Within PBEsol, a neutral oxygen-site vacancy (site 1 of 2) in SiO2 in Pna2_1 (24-atom host supercell) is found to have a calculated widest gap near the Fermi level of 5.455 eV and a calculated gap between filled and empty levels of 5.455 eV. Experiment gives undoped SiO2 (amorphous) a band gap of 9.3 eV (photoconductivity).

Within r2SCAN, the (11-20) trigonal LiNbO3 surface (thickness t = 5.1 Å) is found to have a surface energy of 1.03 J/m2.

Within PBE, tellurium replacing chlorine in Cs2AgSbCl6 in I4/mmm (substituted fraction x = 1/18) (remark: doubtful: it includes the strain energy of another functional's geometry) is found to have a substitution energy of 2.67 eV.

the (11-20) Sn2SSe surface in R-3m (thickness t = 10.5 Å) was studied in PET-MAD-S 1.6 (machine-learned potential), where its surface energy equals 0.42 J/m2.